crystal; symmetry; system; method; result
O3-sodium chromite; -; u: 7.7, double counting: following, kelvin: 600; PBEsol+DMFT at 600 K with U = 7.7 eV, paramagnetic; "DMFT spectral gap in the paramagnetic state 2.9 eV; largest PM-state long-lived site magnetic moment along one axis calculated with DMFT 2.9 Bohr magnetons; largest instantaneous local magnetic moment along one axis from DMFT 3.07 Bohr magnetons"
lead selenide; R-3; -; an optimally tuned hybrid (PBE-based); "tuned fraction of short-range exact exchange 24.0 %; spatial spread of the Wannier orbital on which the hybrid functional is tuned 3.98 Å²"